Calculated properties

Th₂Ni₁₇ in P6₃/mmc, no. 194, neutral Th-site vacancy (18-fold site), simulation box of 38 atoms by r²SCAN -> average outward movement of the atoms coordinating the defect site -0.016 Å, maximum atomic displacement in the host lattice 0.037 Å
TaWS₄ in P3̄m1, no. 164, neutral S-on-Ta antisite defect, simulation box of 36 atoms by PBE+D3(BJ) -> average outward movement of the atoms coordinating the defect site 0.060 Å, maximum atomic displacement in the host lattice 0.206 Å
szomolnokite (H2FeSO5) in C2/c, neutral Fe-on-S antisite, 36-atom cell by GGA-PBEsol (remark: not the ground state) -> average outward movement of the atoms coordinating the defect site 0.364 Å, maximum atomic displacement in the host lattice 0.457 Å
Hg2Zn3S5 in Cm, neutral S vacancy (site 4 of 5), 30-atom cell by r²SCAN -> average outward movement of the atoms coordinating the defect site -0.069 Å, maximum atomic displacement in the host lattice 1.506 Å
LiAlSi in P4/nmm, no. 129, neutral Li-on-Si antisite defect, simulation box of 24 atoms by r²SCAN -> average outward movement of the atoms coordinating the defect site 0.123 Å, maximum atomic displacement in the host lattice 0.411 Å
tetragonal CsHF2 in I4/mcm, neutral H vacancy, 32-atom cell by GGA-PBE -> average outward movement of the atoms coordinating the defect site -0.143 Å, maximum atomic displacement in the host lattice 0.143 Å
rock-salt lanthanum monoantimonide in Fm3̄m, no. 225, neutral La-site vacancy, simulation box of 32 atoms by r²SCAN -> average outward movement of the atoms coordinating the defect site 0.049 Å, maximum atomic displacement in the host lattice 0.049 Å
ScB₇N₈ in Cm, no. 8, neutral N-site vacancy (site 7 of 8), simulation box of 48 atoms by rev-vdW-DF2 -> average outward movement of the atoms coordinating the defect site -0.027 Å, maximum atomic displacement in the host lattice 0.062 Å
Ti4CN in Cmmm, neutral C vacancy, 24-atom cell by LDA -> average outward movement of the atoms coordinating the defect site 0.002 Å, maximum atomic displacement in the host lattice 0.029 Å
Hf2TiCN2 in I4/mmm, neutral C-on-N antisite, 30-atom cell by GGA-PBE -> average outward movement of the atoms coordinating the defect site -0.018 Å, maximum atomic displacement in the host lattice 0.054 Å
HfZrAs4 in Pmn21, neutral As vacancy (next to 2 As, 2 Hf and 3 Zr), 24-atom cell by GGA-PBEsol -> average outward movement of the atoms coordinating the defect site 0.011 Å, maximum atomic displacement in the host lattice 0.114 Å
TaW₃S₇Se in P3m1, no. 156, neutral S-on-W antisite defect (site 1 of 3), simulation box of 36 atoms by PBE+D3(BJ) -> average outward movement of the atoms coordinating the defect site 0.058 Å, maximum atomic displacement in the host lattice 0.102 Å
ordered Hf₀.₂₅Zr₀.₇₅O₂ in I4̄2m, no. 121, neutral Zr-site vacancy (site 1 of 2), simulation box of 24 atoms by GGA-PBE -> average outward movement of the atoms coordinating the defect site 0.201 Å, maximum atomic displacement in the host lattice 0.254 Å
CaB6 in Pm-3m, neutral Ca vacancy, 56-atom cell by r²SCAN -> average outward movement of the atoms coordinating the defect site -0.006 Å, maximum atomic displacement in the host lattice 0.009 Å
ordered Sc₀.₅In₀.₅N in P4/mmm, no. 123, neutral Sc-site vacancy, simulation box of 32 atoms by GGA-PBE -> average outward movement of the atoms coordinating the defect site 0.155 Å, maximum atomic displacement in the host lattice 0.167 Å
HfZrGe₂O₈ in I4̄, no. 82, neutral Ge-site vacancy (site 2 of 2), simulation box of 24 atoms by GGA-PBE -> average outward movement of the atoms coordinating the defect site 0.179 Å, maximum atomic displacement in the host lattice 0.193 Å
ordered Sc₀.₇₅Al₀.₂₅N in C2/m, no. 12, neutral N-site vacancy (next to 2 Al and 4 Sc), simulation box of 48 atoms by r²SCAN -> average outward movement of the atoms coordinating the defect site 0.082 Å, maximum atomic displacement in the host lattice 0.134 Å
InGa₅P₂As₄ in P3m1, no. 156, neutral Ga-site vacancy (site 3 of 5), simulation box of 36 atoms by GGA-PBEsol -> average outward movement of the atoms coordinating the defect site -0.573 Å, maximum atomic displacement in the host lattice 2.102 Å
Mg₂Ga₃AlO₈ in Cm, no. 8, neutral Ga-site vacancy (4-fold site), simulation box of 28 atoms by GGA-PBE -> average outward movement of the atoms coordinating the defect site 0.231 Å, maximum atomic displacement in the host lattice 0.259 Å
ordered In₀.₅Al₀.₅As in Ima2, no. 46, neutral Al-on-In antisite defect (site 1 of 2), simulation box of 32 atoms by GGA-PBE -> average outward movement of the atoms coordinating the defect site -0.134 Å, maximum atomic displacement in the host lattice 0.137 Å
GaAlAsSb in R3m, no. 160, neutral As-site vacancy, simulation box of 28 atoms by GGA-PBEsol (remark: doubtful) -> average outward movement of the atoms coordinating the defect site -0.530 Å, maximum atomic displacement in the host lattice 1.654 Å
YSc4N5 in Immm, neutral N vacancy (site 2 of 3), 30-atom cell by GGA-PBE -> average outward movement of the atoms coordinating the defect site 0.089 Å, maximum atomic displacement in the host lattice 0.124 Å
ScCuS₂ in P3m1, no. 156, neutral S-site vacancy (3-fold site), simulation box of 36 atoms by GGA-PBE -> average outward movement of the atoms coordinating the defect site -0.660 Å, maximum atomic displacement in the host lattice 0.689 Å
BaPtSi₃ in I4mm, no. 107, neutral Si-site vacancy (5-fold site), simulation box of 25 atoms by r²SCAN -> average outward movement of the atoms coordinating the defect site 0.370 Å, maximum atomic displacement in the host lattice 0.391 Å
Mo₃Al₈ in C2/m, no. 12, neutral Mo-site vacancy (11-fold site), simulation box of 33 atoms by r²SCAN -> average outward movement of the atoms coordinating the defect site -0.004 Å, maximum atomic displacement in the host lattice 0.188 Å
LiAgSe in P2₁, no. 4, neutral Ag-on-Li antisite defect (4-fold site), simulation box of 24 atoms by GGA-PBEsol -> average outward movement of the atoms coordinating the defect site 0.091 Å, maximum atomic displacement in the host lattice 0.448 Å
stishovite (silicon(IV) oxide), neutral Si-site vacancy, simulation box of 24 atoms by LDA -> average outward movement of the atoms coordinating the defect site 0.102 Å, maximum atomic displacement in the host lattice 0.130 Å
WMoS₃Se in P3m1, no. 156, neutral W-on-Mo antisite defect, simulation box of 24 atoms by PBE+D3(BJ) -> average outward movement of the atoms coordinating the defect site 0.001 Å, maximum atomic displacement in the host lattice 0.005 Å
HfZrCrN₃ in P3m1, no. 156, neutral Cr-site vacancy, simulation box of 24 atoms by GGA-PBE -> average outward movement of the atoms coordinating the defect site 0.094 Å, maximum atomic displacement in the host lattice 0.100 Å
CdInAlO₄ in Imma, no. 74, neutral Cd-on-In antisite defect, simulation box of 28 atoms by GGA-PBE -> average outward movement of the atoms coordinating the defect site 0.071 Å, maximum atomic displacement in the host lattice 0.086 Å
AsSb₃Se₃Te₃ in Cm, no. 8, neutral As-on-Sb antisite defect (site 3 of 3), simulation box of 30 atoms by PBE+D3(BJ) -> average outward movement of the atoms coordinating the defect site -0.089 Å, maximum atomic displacement in the host lattice 0.115 Å
ordered Si₀.₅Ge₀.₅ in R3̄m, no. 166, neutral Ge-on-Si antisite defect, simulation box of 64 atoms by GGA-PBEsol -> average outward movement of the atoms coordinating the defect site 0.039 Å, maximum atomic displacement in the host lattice 0.039 Å